First-principles data

We ran LAK with a full core hole on r2SCAN geometries on the mean spectrum of 64 random O atoms in InGaZnO4 (amorphous) (defect-free, 1 eV broadening, energy scale calibrated to ZnO's measured peak) (remark: such values missed their lab check; a learned potential made the glass) and found that its O K-edge onset energy (σ = 0.25 Mb) is 532.02 eV, its O K-edge XAS centroid (528–548 eV) is 538.54 eV and its X-ray energy at which the O K-edge absorption has its only peak is 534.4 eV.
We ran DFT (PBEsol) on wurtzite-structure Zn0.67Mg0.33O with 2.08% cation-site occupancy by titanium and 2.08% charge-compensating metal-site vacancies (stress-free, one quasi-random Zn30Mg16TiO48 cell, uniform polarization reversal through the layered hexagonal structure) (remark: not checked against measurements) and found that its energy barrier to polarisation reversal, ΔEb is 38.8 meV per formula unit, its energy of the polarization-reversed state with respect to the starting state, for a fixed dopant arrangement is 5.0 meV per formula unit and its spontaneous polarisation along c, taken as half the switched charge is 80.0 μC/cm2.
We ran hybrid DFT (HSE06) on C migration by the vacancy mechanism in diamond cubic Si (Fd-3m) (path: the lowest for long-range travel, on Si's site, paired with a vacancy of Si, charge -1) (remark: a rival form or path lies close; the same calculation in r2SCAN missed its lab check) and found that its lowest eigenvalue of the saddle-point elastic dipole tensor relative to the orientation-averaged ground state (positive for lattice expansion) is -28.6 eV, its middle eigenvalue of ΔP = P_saddle − ⟨P_ground state⟩, with ⟨ ⟩ the average over orientations (positive for lattice expansion) is -0.6 eV and its highest principal value of the activation elastic dipole tensor (saddle point minus orientation-averaged ground state, positive for expansion) is 13.2 eV.
We ran r2SCAN+rVV10 on the band of the O-H stretch of weakly hydrogen-bonded OH bonded to Si (2 modes per cell) at the reacting site before the step O-H* + SiMe2(NMe2)2 → O-SiMe2(NMe2)* + HNMe2 on Q³ α-cristobalite SiO2(101) surface (4.9 SiOH nm⁻²) (1.6 nm² cell) and found that its mean bond distance of the stretching bonds is 0.968 angstrom, its interatomic force constant along the bond axis, from the Cartesian Hessian is 47.1 eV/Å² and its H···O hydrogen-bond length is 2.30 angstrom.
We ran HISS on oxygen-vacancy–hydrogen complex near the interface of an amorphous HfO2 film on amorphous In2O3 (2.4 Å into the amorphous In2O3 from interface 1) (remark: one site in one model; shallow levels aren't counted; the passivant doesn't stay bonded at the defect; includes a wider rearrangement of the stack) and found that its stable charge q between the valence and conduction band edges of a-In2O3 is 3 e.
When Mn at the symmetric Σ11 (113)[1-10] tilt GB in face-centered cubic Rh (substituting for Rh, 1.19 solute atoms per nm²) is calculated with DFT (PBEsol), the local magnetic moment on the Mn solute is 2.98 Bohr magnetons.
When the PCl4⁺ + Cl + 2e⁻ channel in electron ionization of gaseous PCl5 is calculated with CCSD(T)//ωB97X-D3(BJ) (remark: not checked against measurements), the Eth (thermochemical, 0 K) is 9.20 eV.
We ran DFT (r2SCAN) on an Sc-atom interstitial in amorphous SiCN:H film material with hydrogen concentration of 39 at.% (charge +2, mean over cells' lowest sites) (remark: the glass is a bond-switching model) and found that its net atomic charge of Sc from Bader analysis is 1.71 e and its total spin moment of the cell is 1 Bohr magnetons.
We ran DFT (r2SCAN) on a Cu-for-Mg substitution in rock-salt MgO (in its lowest form at each charge) (remark: the supercell may bias an open shell's anisotropy; not checked against measurements) and found that its strain derivative of the defect formation energy, dE_f/dε, for biaxial tension in the (001) plane, q = +1, EF at the VBM is 14 meV/% and its first derivative of the defect formation energy with respect to tensile strain, [110] uniaxial stress, q = +1, Fermi level pinned at the top of the valence band is 6 meV/%.
We ran r2SCAN+rVV10 on wurtzite AlN alloyed with Mg and Si at 25% and 25% of the cation sites, respectively (stress-free, one quasi-random Al24Mg12Si12N48 cell, uniform polarization reversal through the layered hexagonal structure) (remark: this method missed its lab check; real films switch at far lower fields) and found that its homogeneous-switching coercive field from the path's steepest slope, forward is 35.2 MV/cm and its backward intrinsic coercive field (maximum-slope estimate from the switching path) is 33.5 MV/cm.
We ran r2SCAN+rVV10 on the reaction Si-O + H2 → Si-H + H-O of one molecule with one Si-O bond in amorphous silicon oxycarbide with 9% C and no H (modelled as Si42C10O64) (at one 1.61 Å bond picked as typical, with the attacked Si bonded to 4 O, and the leaving O to 2 Si at an angle of 129° to the bond) (remark: the glass is a bond-switching model; the attacked bond doesn't fully break) and found that its ZPE(TS) − ZPE(free gas) − ZPE(empty glass) is 0.13 eV and its ZPE correction to ΔE_rxn (relative to the separated gas molecule and glass) is 0.26 eV.
We ran r2SCAN+rVV10 on a freestanding (110)-oriented rutile TiO2 (P42/mnm) film 4 cation layers thick (2×1 cell, with 2 H2O taken up on each face per 38 Å² cell) (remark: not checked against measurements; these methods wrongly put other TiO2 phases below rutile) and found that its E_rel (refs. bulk P42/mnm rutile and free H2O, 0 K) is -36.8 meV per cation.
When the gas-phase dissociation InH2(tBu) → InH2 + tBu is calculated with PBE0-D3(BJ)//ωB97X-D3(BJ) (remark: not checked against measurements), the D_0 is 2.03 eV.
We ran r2SCAN + T-matrix and Boltzmann transport on an interstitial C atom in BN (F-43m) (charge +1, 1 unpaired electron, no free-carrier scattering) (remark: this method missed its lab check on dopants that give free carriers; the defect's scattering is probably a little low; leaves out scattering by the defect's spin or reorientation) and found that its 300 K lattice thermal conductivity at a defect density of 1E17 cm-3 is 813 W/m·K, its phonon heat conductivity for 1 × 10¹⁸ defects per cubic centimetre at 300 K is 796 W/m·K, its κ_lat(300 K) at a defect concentration of 1×10¹⁹ cm⁻³ is 682 W/m·K, its lattice thermal conductivity (LTC) with 1 × 10^20 defects/cm^3 at T = 300 K is 386 W/m·K and its phononic thermal conductivity at 300 K with 1 × 10²¹ defects per cubic centimetre is 152 W/m·K.
When V_O near the a-HfO2/a-InGa3Zn2O8 interface (6.3 Å into the amorphous InGa3Zn2O8 from interface 2, at a site bonded to 3 Ga + 1 Zn) is calculated with hybrid DFT (HSE06) (remark: one site in one model), the total spin moment in charge state +1 is 1 Bohr magnetons, the shortest Ga-Ga distance across the vacancy in charge state +1 is 2.82 angstrom and the maximum Hirshfeld spin moment on a single atom (Ga), charge state +1 is 0.30 Bohr magnetons.
When a short-circuited SrRuO3/BaTiO3/SrRuO3 (001) capacitor with a tetragonal P4mm film and SrO-terminated electrodes (17 cation planes thick, ending in TiO2, cubic perovskite SrRuO3 strained to fit the film, abrupt single-domain model, with Hf in place of all the outermost cations at its top interface, polarized toward the top interface, at the interface that the polarization points toward) is calculated with r2SCAN+rVV10 (remark: not checked against measurements), the Hf(film)–O(electrode) contacts per unit interface area is 6.4 per nm², the minimum Hf(film)–O(electrode) interatomic distance d_min is 2.01 angstrom, the ⟨d⟩ of Hf(film)–O(electrode) contacts is 2.01 angstrom, the O(film)–Sr(electrode) contacts per unit interface area is 25.4 per nm², the minimum O(film)–Sr(electrode) interatomic distance d_min is 3.04 angstrom and the ⟨d⟩ of O(film)–Sr(electrode) contacts is 3.04 angstrom.
When an unsupported 4-cation-layer (001) slab cleaved from ferroelectric o-HfO2 (Pca21) (polar axis c, with 2 H2O taken up on each face and 1 × (H⁺ taken off on the positive face and H⁺ added on the negative face) per 26 Å² cell) is calculated with r2SCAN+rVV10 (remark: not checked against measurements), the mean M–(μ_2-O) bond distance on the face with positive bound charge is 2.01 angstrom, the mean Bader charge of 2-coordinate oxygen at the positively polarised face is -1.30 e, the mean distance from OH to its 2 neighboring cations at the surface with positive polarization charge is 2.16 angstrom and the mean Bader charge of μ_2-OH on the face at the positive end of the polarization is -0.68 e.
When HCl adsorbed on the Ir(111) surface precovered with 5.8 × 10^14 CO/cm² (1.03 nm² cell) is calculated with rev-vdW-DF2, the chlorine–hydrogen bond length in the adsorbate is 1.30 angstrom.
We ran scalar-relativistic r2SCAN on the nitrogen–scandium neutral-atom pair in isolation (lowest electronic state found, relative to the separate atoms) (remark: not checked against measurements) and found that its interatomic potential energy U(r) at r = 0.35 Å is 942.3 eV, its interatomic potential energy U(r) at r = 0.4 Å is 683.2 eV, its interatomic potential energy U(r) at r = 0.45 Å is 510.7 eV, its interatomic potential energy U(r) at r = 0.6 Å is 215.4 eV, its interatomic potential energy U(r) at r = 0.7 Å is 118.4 eV and its interatomic potential energy U(r) at r = 0.8 Å is 64.71 eV.
When acetylacetone (enol) adsorbed on GaN(0001), with OH on three in four of the top Ga atoms and H2O on the rest (coverage 0.95 per nm², intact) is calculated with r2SCAN+rVV10 (remark: the slab has an unscreened polarization field; the surface is metastable, as it has a lower form), the d_min(H···O) for O-H···O hydrogen bonds donated by the surface is 1.95 angstrom and the largest Δd(O-H) on adsorption is -0.010 angstrom.
When the gas-phase dissociative electron attachment e⁻ + ZrCl(OEt) → Zr(OEt) + Cl⁻ is calculated with CCSD(T)//ωB97X-D3(BJ) (remark: not checked against measurements; a ground state's spin is unsure), the Eth (thermochemical, 0 K) is 1.46 eV.
When an inhibitor layer of benzoic acid (bound by PhCOOH + OH* → C7H5O2* + H2O) on OH-terminated amorphous Al2O3 (7.2 OH nm⁻²) (1.11 nm² cell) is calculated with rev-vdW-DF2//r2SCAN+rVV10 (remark: r2SCAN+rVV10 missed its lab check on layers' densities and losses; one patch of a glass that a learned potential made; the slab has a lower form), the saturation coverage, until sites run out or further molecules gain over 1.0 eV less than the first is 4.5 molecules per nm².
When a free-standing 0.46 nm diameter [110] nanowire of CoSi2 (Fm-3m) (5 atoms per repeat, as Co2Si3) is calculated with DFT (r2SCAN) (remark: magnetic here, unlike the bulk, perhaps spuriously), the average relaxation-induced bond strain with respect to the ideal as-cut geometry is -5.4 % and the maximum wire width measured from nucleus to nucleus is 4.2 angstrom.
When the aqueous cleavage of the Si-O bond of Si(C2H5)(OH)2-OSiH3 (a cluster model of a low-k film or a silane's monolayer) by HF2⁻ (3 further explicit waters, etchant at 1 mol/L, associative path) is calculated with LC-ωPBE-D3(BJ)/SMD//B3LYP-D4 (remark: this method missed its lab check; a lower path may exist), the ΔG‡ at 25 °C (maximum rise in G from the reactants or any prior minimum) is 70.7 kJ mol⁻¹ and the log10 k (Eyring, per bond, k in s⁻¹, 25 °C, 1 M etchant) is 0.4.
We ran r2SCAN-D4/SMD//B3LYP-D4 on the conversion of CH3C(O)OOH and Ge(OH)(SiH3)3 to CH3COOH and Ge(OH)(SiH3)2(OSiH3) in an aqueous medium (undissociated molecules at 1 mol/L in pure water, no explicit solvent) (remark: checked against only a few measurements) and found that its ΔrG(25 °C) is -424.5 kJ mol⁻¹.
We ran LC-ωPBE on a Si₂Ge≡Si• centre near the HfO2/SiO2/Si0.75Ge0.25(001) interface, Si0.75Ge0.25 pseudomorphically strained to Si (0.4 Å into the Si0.75Ge0.25 from interface 1, the upper (001) face of Si0.75Ge0.25 against SiO2, total charge 0, reaction: Si• + H2 → Si-H + H) (remark: one path at one site in one model; the released atom ends up bonded, not free; the same calculation in HSE06 missed its lab check) and found that its energy barrier from the initial state to the transition state is 1.24 eV.
When the reaction MoCpCl* → Mo(Cp)* + Cl* on Mo(110) is calculated with harmonic transition-state theory on r2SCAN+rVV10//rev-vdW-DF2 (remark: the same calculation in rev-vdW-DF2 missed its lab check on barriers), the log₁₀ of the forward rate constant kf (s⁻¹) at 200 °C is 8.8, the log₁₀ of the forward rate constant kf (s⁻¹) at 300 °C is 9.6, the log₁₀ of the forward rate constant kf (s⁻¹) at 400 °C is 10.1 and the log10 of the backward rate constant in site⁻¹ s⁻¹ at 300 °C and unit coverages is 10.1.
We ran DFT (PBEsol) on a 3-atom Ru cluster on Ru(0001), with a full layer of H in fcc hollows (lowest form found, including any reaction with the surface) (remark: the same calculation in r2SCAN+rVV10 missed its lab check; it reacts with the surface, and a lower structure may well be missing) and found that its cluster binding energy per atom vs. separated adatoms on the surface (positive = bound) is 1.30 eV, its energy per atom relative to the bulk metal is 1.63 eV and its cluster binding energy per atom with respect to atoms in vacuum (> 0 if bound) is 6.14 eV.
We ran HSE06 on r2SCAN geometries on a Ga atom (neighbours O at 1.81, 1.83, 1.86 and 1.91 Å; nearest metal Ga at 3.02 Å; 2.25 Å from the defect) at an O vacancy (charge +1; the missing O was bonded to 3 Ga; nearest metals Ga at 1.9 Å, Ga at 2.3 Å, Ga at 2.5 Å, Ga at 2.7 Å and Ga at 2.9 Å) in amorphous Ga2O3 (remark: a learned potential made the glass; the structure isn't a minimum in HSE06; this form is never the stable one in HSE06) and found that its spin-up minus spin-down s-electron count in the atomic PAW sphere is 0.002 electrons, its α minus β p-electron population in the atom's PAW sphere is 0.002 electrons and its spin-up minus spin-down d occupation in the atom's PAW sphere is 0.002 electrons.
We ran transition-state theory on rev-vdW-DF2//r2SCAN+rVV10 on butanal adsorbed on clean (111) surface of platinum (1.07 nm² cell) (remark: this method missed its lab check on desorption; its electronic state is in doubt) and found that its Arrhenius activation energy Ea,des for desorption of the intact molecule, T = 250 °C is 0.59 eV, its 150 °C rate constant for desorption as the intact molecule, as log10(k/s⁻¹) is 11.2 and its 250 °C rate constant for desorption as the intact molecule, as log10(k/s⁻¹) is 12.6.
We ran DD-RSH-CAM on a Ce-for-Si substitution in α-Si3N4 (on the 6c site with 4 N neighbours at a mean 1.74 Å) and found that its Ce–N nearest-neighbour bond length for charge -2 is 2.40 angstrom, its Δr(Ce) from the lattice site, q = -2 is 2.23 angstrom, its Ce–N nearest-neighbour bond length for charge -3 is 2.47 angstrom, its Δr(Ce) from the lattice site, q = -3 is 2.29 angstrom, its Ce–N nearest-neighbour bond length for charge -4 is 2.27 angstrom and its Δr(Ce) from the lattice site, q = -4 is 0.45 angstrom.
We ran r2SCAN on HSE06 geometries on a vacancy of C next to a vacancy of Si in 4H-SiC (P63mc) (4H polytype, charge -3, spin 1/2, on the hexagonal site of C and the quasi-cubic site of Si, about Cs symmetry, nucleus: Si with 4 C at 1.87 to 1.90 Å, 6.2 Å from the atom with the most spin, mean of 2 alike) (remark: the isotropic part lacks core polarization) and found that its isotropic ²⁹Si hyperfine parameter A_iso is -18.1 MHz and its axial component b of the ²⁹Si hyperfine tensor (A∥ = a + 2b) is -1.37 MHz.